Simulation summary

At the r2SCAN level, ScIn$_3$O$_6$ in P1 shows a volume of 12.8 Å3/atom.